First-principles data

Formula  Symmetry  System  Method  Remark  Result
lutetium-doped AlN, hexagonal BN-like polymorph with planarity enforced, 33.3% cation-site doping  -  on a wurtzite-phase (0001) template at +2% epitaxial strain, single quasirandom Al$_{32}$Lu$_{16}$N$_{48}$ supercell  PBEsol  not checked against measurements  ΔE relative to the wurtzite film 168.1 meV per formula unit
monoclinic zirconia  P2$_1$/c  vacant O lattice site, O_3c site, defect charge +2, scattering by carriers omitted, directional average  PBEsol (partly with r2SCAN force constants) + T-matrix and Boltzmann transport  the same calculation in r2SCAN missed its lab check on dopants that give free carriers; the defect's scattering is probably a little low; the host's anharmonic force constants fit less well than usual; a lower structure may have been missed; this charge state may not be the stable one  critical defect concentration for a 10% drop in κ$_L$ at 300 K 5.8e+19 cm⁻³; critical defect concentration for a 50% drop in κ$_L$ at 300 K 9.5e+20 cm⁻³
bare W(110) slab  -  C atom (bonded to 3 H and C) of intact adsorbed BuOH, 0.88 nm⁻² coverage  r2SCAN ΔSCF on r2SCAN+rVV10 geometries  not checked against measurements  initial-state part of the C 1s shift (relative to C bonded to 3 H and C in gaseous BuOH, after adding the adsorbate-free surface's work function) 1.22 eV
Cu(111) (clean surface)  -  reaction HfCp(NMe2)3 → C11H22HfN3* + H* (by C-H scission; HfCp(NMe2)3 = (cyclopentadienyl)tris(dimethylamido)hafnium) at a full inhibitor layer of ethanol (bound by EtOH → C2H5O* + ½ H2; 4.7 per nm²), at a gas pressure of 10 Pa, in a 1.48 nm² simulation cell  transition-state theory on optB88-vdW//r2SCAN+rVV10  not checked against measurements; a product has no bond to the surface, and might desorb; assumes that the H is carried off; the inhibitors move aside, over an unknown barrier; with estimated vibrations  log10(net TOF / s⁻¹) at 150 °C, without competing reactions -8.2; log10(net TOF / s⁻¹) at 250 °C, without competing reactions -7.1; log10(net TOF / s⁻¹) at 350 °C, without competing reactions -6.4
gas-phase reaction YCp2(tBu) → YCp2 + tBu  -  -  a collision-limit estimate on ωB97M-V//PBE0-D3(BJ)  not checked against measurements  log10 k$_∞$ (s⁻¹), upper bound, 200 °C -6.8; log10 k$_∞$ (s⁻¹), upper bound, 300 °C -2.0; log10 k$_∞$ (s⁻¹), upper bound, 400 °C 1.3
dried amorphous SiO2, with strained, exposed Si and 1.4 free OH per nm²  -  tricarbonyl(trimethylenemethane)ruthenium adsorbed on a full inhibitor layer of aniline (bound by aniline → C6H6N* + H*; 1.4 per nm²), less one molecule per cell,, 1.45 nm² cell, gas at 10 Pa  transition-state theory on r2SCAN+rVV10  not checked against measurements; one patch of a glass that a learned potential made; the slab has a lower form; with estimated vibrations  log10 θ$_{eq}$ of the intact molecule at 250 °C, neglecting reactions -8.1
interstitial-type H defect near the boundary of non-crystalline Al$_2$O$_3$ on non-crystalline SiO$_2$  -  3.5 Å deep in the amorphous SiO$_2$ measured from interface #2, number of bonds: 1 to O for charge +1 e, 2 to Al for charge -1 e  TASK  one site in one model; a metastable level in HSE06; not converged with the cell's size; its depth differs with its charge; the same calculation in HSE06 missed its lab check  (+1/0) charge transition level above the VBM of amorphous Al$_2$O$_3$ 4.13 eV
polar orthorhombic (Pca21) HfO$_2$ with C on 3.12% of the cation sites  -  stress-free, one Hf$_{31}$CO$_{64}$ SQS, homogeneous ferroelectric reversal, oxygen shifting across the cation planes via the Pbcm phase  LDA  not checked against measurements  energy of the switched state referenced to the as-built state, dopants staying on the same sites 0.0 meV per formula unit; half of the polarisation reversal 2P_s along the c-axis 69.9 μC/cm2
wurtzite AlN  P63mc  Zr on Al's site next to interstitial H, in its lowest form at each charge  DD-r2SCAN  the pair may not be bound; not checked against measurements  lowest principal elastic dipole moment at charge +2 and E$_F$ = E$_v$ (positive sign: defect expands the lattice) 9.9 eV; second-largest principal value of the elastic dipole tensor P$_{ij}$ at q = +2 with the Fermi level at the valence band edge (positive sign for expansion) 10.1 eV; largest eigenvalue of the defect force-dipole tensor at charge +2, with the Fermi level at the valence band edge (positive when the defect expands the lattice) 22.2 eV
polar dissociation of an isolated IrCl(CO) molecule to Ir(CO)⁺ and Cl⁻ by electron impact  -  -  CCSD(T)//ωB97X-D3(BJ)  not checked against measurements  thermochemical threshold at 0 K 8.45 eV
gaseous Ru(OMe)3  -  name: trimethoxoruthenium  ωB97M-V without VV10//ωB97X-D3(BJ)  not checked against measurements  electronic contribution to the mean static polarizability 14.2 Å3
Ta(N(CH3)2)(NH3) adsorbed on N-terminated ε-TaN(10-11)  -  -  optB88-vdW//rev-vdW-DF2  the same calculation in rev-vdW-DF2 missed its lab check  formation energy referenced to solid Ta and gas-phase CH$_4$, NH$_3$ and H$_2$ -0.29 eV
non-crystalline In–Ga–Zn oxide with [In]:[Ga]:[Zn] = 5:1:6  -  O atom (bonded to 2 In and 1 Ga; 3.88 Å from the defect) at an O vacancy (charge 0; the missing O was bonded to 1 In, 1 Ga and 1 Zn; nearest metals Ga at 1.5 Å, Zn at 1.7 Å, In at 2.4 Å, Zn at 3.2 Å and In at 3.7 Å)  HSE06 on r2SCAN geometries  such values missed their lab check; a learned potential made the glass  nuclear quadrupole coupling constant C_Q of ¹⁷O 5.05 MHz
elementary step HCHO* → HCO* + H* on the Ru/Si-terminated (110) surface of RuSi in the CsCl structure type  -  -  RPBE//rev-vdW-DF2  not checked against measurements  reaction energy relative to isolated adsorbed species, without coadsorbate interactions 0.20 eV
hydrogen interstitial (H_i) in the vicinity of the interface between HfO$_2$/SiO$_2$ and Si$_{0.75}$Ge$_{0.25}$(001) coherently strained to silicon  -  0.4 Å from interface 4 on the Si$_{0.75}$Ge$_{0.25}$ side, bottom Si$_{0.75}$Ge$_{0.25}$(001) surface in contact with SiO$_2$, bound to 2 Si in the +1 charge state and 1 Si in the -1 state  r2SCAN  one site in one model; one charge is only metastable; the same calculation in HSE06 missed its lab check  ε(0/-1) − E$_{VBM}$, Si$_{0.75}$Ge$_{0.25}$ -0.06 eV
monoclinic (P21/c) HfO2 with Al on 6.25% of the cation sites, Y on 6.25% of the cation sites and compensating vacancies on 3.12% of the O sites  -  stress-free, one quasi-random Hf28Al2Y2O62 cell  HSE06 on r2SCAN+rVV10 geometries  not checked against measurements; the polar phase is strongly distorted  offset of the highest occupied level from that of the polar Pca2_1 phase, aligned at the anions 0.07 eV; anion-aligned conduction band edge, with the polar Pca21 phase's conduction band edge as zero -0.32 eV
zinc-blende GeSi  -  iridium-for-silicon substitution, chemical potentials referenced to the elemental phases  HSE06  a hybrid suits this metal reservoir poorly; not checked against measurements  formation energy (E$_F$ = E$_g$/2) 1.18 eV; favored charge state for the Fermi level at the gap center 0.00 e; formation energy E$_f$ of the defect with charge +1 for a Fermi level at the top of the valence band 0.76 eV; formation energy E$_f$ of the defect with charge 0 for a Fermi level at the top of the valence band 1.18 eV; formation energy E$_f$ of the defect with charge -1 for a Fermi level at the top of the valence band 1.99 eV
2×1-reconstructed Si(100) with both atoms of each dimer terminated by one H apiece  -  reaction Si-H* + Si2H6 → Si-SiH3* + SiH4, at a gas pressure of 10 Pa, in a 1.18 nm² simulation cell  transition-state theory on HSE06-D3(BJ)//r2SCAN+rVV10  r2SCAN+rVV10 missed its lab check on sticking probabilities  log10(net TOF / s⁻¹) at 150 °C, without competing reactions -19.5; log10(net TOF / s⁻¹) at 250 °C, without competing reactions -15.6; log10(net TOF / s⁻¹) at 350 °C, without competing reactions -12.9; log10(net TOF / s⁻¹) at 450 °C, without competing reactions -10.9
an isolated pair of neutral Li and Os atoms  -  lowest electronic state found  scalar-relativistic r2SCAN  -  highest occupied orbital eigenvalue ε$_H$ at 0.9 Å -4.58 eV; highest occupied orbital eigenvalue ε$_H$ at 1 Å -4.50 eV; highest occupied orbital eigenvalue ε$_H$ at 1.1 Å -4.41 eV; highest occupied orbital eigenvalue ε$_H$ at 1.2 Å -4.33 eV; highest occupied orbital eigenvalue ε$_H$ at 1.3 Å -4.89 eV; highest occupied orbital eigenvalue ε$_H$ at 1.4 Å -5.11 eV
one H2 molecule on free-standing monolayer h-BN with a four-atom hole (one N and its three neighbours) whose 6 rim atoms each carry one H  -  -  transition-state theory on r2SCAN+rVV10  not checked against measurements; rough, by a factor of ten or more; no tunnelling  base-10 logarithm of the membrane-crossing rate per opening in s⁻¹ from the gas phase at 1 bar and 25 °C -0.2; log10 of the pre-exponential factor in s⁻¹ for permeation per pore from the gas at 1 bar and 25 °C 6.1; base-10 logarithm of the membrane-crossing rate per opening in s⁻¹ from the gas phase at 1 bar and 400 °C 4.2; log10 of the pre-exponential factor in s⁻¹ for permeation per pore from the gas at 1 bar and 400 °C 7.0
gaseous PdO(OH)⁺  -  triplet, cation of: hydroxooxopalladium  ωB97X-D3(BJ)  -  shortest centre–ligand Pd–O bond distance 1.769 Å; maximum Pd–O distance (central atom to ligand) 2.024 Å; θ(O–Pd–O) 177 deg
Zr adatom on freestanding h-BN monolayer with one B vacancy and 3 O substituents on its rim  -  at its energetically most favourable site  r2SCAN+rVV10  -  out-of-plane distance from the center plane of the sheet 1.24 Å; q$_{Bader}$(Zr) 1.45 e; atomic moment of zirconium by Hirshfeld analysis 0.31 μ_B; net spin moment 0 μ_B; minimum Zr–O distance 1.92 Å; minimum Zr–B distance 2.27 Å
Mo(110) (clean surface)  -  reaction MoCl5 → MoCl4* + Cl* at a full inhibitor layer of trimethoxy(propyl)silane (bound by Si(nPr)(OMe)3 → SiC5H13O2* + CH2O* + ½ H2; 2.0 per nm²), less one molecule per cell,, lateral cell area: 1.54 nm²  r2SCAN+rVV10  -  smaller reactive Mo-Cl separation at the transition state 2.48 Å; TS Mo···Cl distance, longer reacting contact 3.24 Å
thallium monosulfide  R$\bar{3}$m  DFT-r2SCAN optimised crystal structure  PBEsol  without dispersion, so weakly bound layers or chains may lie too far apart; it has a gap, or nearly one, in some functional, so may be no metal  ⟨v$_F$⟩ 5.11 ×10⁵ m/s